Calculated properties

orthorhombic Zn4CdS5 (space group Imm2, no. 44) by r2SCAN+D4 => electron effective mass 0.19 m0
orthorhombic InPt4La2Si3 (space group C222, no. 21) by r2SCAN+SOC => electronic DOS in a window of about ±0.4 eV centered on the Fermi energy 0.493 states/eV per atom
scheelite-type barium molybdate (space group I41/a, no. 88), substitutional Mg impurity at the Mo site (Mg_Mo), 1 in 4 by rMS-RPBEl (remark: doubtful: the result may owe much to the strain of another method's geometry) => M_tot per cell 2 Bohr magnetons, maximum atom-resolved spin moment 0.465 Bohr magnetons
BaSrTe2 (space group R3m), (11-20) surface, 7.0 Å film by r2SCAN+D4 => surface formation energy 0.61 J/m2
tetragonal Sn6Ni4Ca (space group I-42m, no. 121), (001) surface plane, 9.4 Å film by HSE06 hybrid DFT => E_vac − EF 4.55 eV
La2MgP2, slab model of the (100) surface, about 12 Å thick (on the ordered crystal's own axes) by DFT (PBEsol) => E_vac − EF 2.94 eV
monoclinic Ru5Cr (space group Cm, no. 8), (010) surface plane, 6.7 Å film by r2SCAN meta-GGA (remark: doubtful: the cells may be in different spin or electronic states, so their differences needn't come from the stated change) => electronic DOS in a window of about ±0.2 eV centered on the Fermi energy 1.132 states/eV per atom
Cs3K2LiBi2 (space group R-3m) by r2SCAN meta-GGA => C44 3.87 GPa, polycrystalline Poisson's ratio ν (Hill average) 0.263, longitudinal wave speed cL in a polycrystal 2.175 km/s, speed of sound (shear waves, polycrystal) 1.233 km/s, elastic Debye temperature θD 115.5 K
cubic lanthana (space group Ia-3, no. 206) by HSE06 hybrid DFT => calculated width of the largest electronic gap close to EF 4.925 eV, calculated E_LUMO − E_HOMO 4.925 eV; vs experiment: La2O3 (C-form, Ia-3): optical gap 5.6 eV (film, onset of strong absorption, UV absorption edge)
Ta3W3C2N4 (space group P3m1), V substituting for W (site 2 of 3), 16.7% V by DFT (PBEsol) => electronic DOS in a window of about ±0.4 eV centered on the Fermi energy 0.203 states/eV per atom
rhombohedral Fe2ScLaO6 (space group R3, no. 146) by PBEsol+DMFT => highest long-lived on-site d-electron moment in the paramagnetic (PM) phase 4.673 Bohr magnetons, max. instantaneous d moment 4.703 Bohr magnetons
BaHfSn2O7 (space group C2) by r2SCAN meta-GGA => volume per atom 15.8 A^3/atom
tetragonal Hf5C4N (space group I4/m, no. 87), (110) surface plane, 10.3 Å film by HSE06 hybrid DFT => calculated electronic band gap 0.00 eV
tetragonal AlPd6Hf (space group P4/mmm, no. 123), substitutional Ni impurity at the Pd site (Ni_Pd) (next to 4 Hf and 8 Pd), 1 in 24 by HSE06 hybrid DFT => electronic DOS in a window of about ±0.4 eV centered on the Fermi energy 0.258 states/eV per atom
monoclinic Zn6Ag3Au2 (space group C2/m, no. 12), (100) surface plane, 6.2 Å film by HSE06 hybrid DFT => calculated electronic band gap 0.00 eV
HfTiTe4 (space group P2/m), sheet, 3 layers by optB88-vdW => E_vac − EF 5.09 eV
hexagonal Ni3Ru3Mo2 (space group P-6m2, no. 187), substitutional Ag impurity at the Ru site (Ag_Ru), 1 in 9 by MS0 (remark: doubtful: it includes the strain energy of another functional's geometry) => energy of substitution 1.46 eV
monoclinic SnGeSe2 (space group P21/m, no. 11), ultrathin sheet, 1 layer by TM (remark: doubtful: it includes the strain energy of another functional's geometry) => E_f -0.23 eV per atom
Y4Ni8AlGaGe6 (space group I-42m) by r2SCAN+rVV10 => electronic DOS in a window of about ±0.4 eV centered on the Fermi energy 0.568 states/eV per atom, energy of mixing ΔE_mix (reference states: Y2Ni4GaGe3 and Y2Ni4AlGe3, both in space group P-4m2) -0.400 meV atom⁻¹
orthorhombic Ga4NP2As (space group Pmm2, no. 25), neutral As vacancy (V_As), 32-atom cell by r2SCAN meta-GGA => mean radial displacement of the defect's first coordination shell (positive outward) -0.159 Å, maximum change in position of a host atom 0.451 Å
trigonal Al3Cu2Co (space group P3m1, no. 156), (11-20) surface plane, 8.2 Å film by vdW-DF-cx => total magnetic moment per atom 0.11 μ_B/atom
rhombohedral Ni6Pt (space group R-3m, no. 166), (11-20) surface plane, 6.4 Å film by EAM (force field) => surface formation energy 2.16 J/m2
L10 FeNi, substitutional W impurity at the Fe site (W_Fe), 1 in 16 by DFT (PBEsol) => energy of substitution 0.14 eV
trigonal Sn3Zn6Ba2 (space group P31m, no. 157), neutral interstitial Zn (Zn_i), 33-atom cell, from the pure elements by HSE06 hybrid DFT (remark: doubtful: it includes the strain energy of another functional's geometry) => energy of formation 0.49 eV